At the DFT-PBEsol level, RbGaGeBrCl5 (P1, No. 1) shows a static dielectric constant ε0 of 13.6.
At the DFT (LDA) level, RbBaSb (P6_3/mmc, No. 194) shows a cell volume per atom of 38.0 Å3/atom.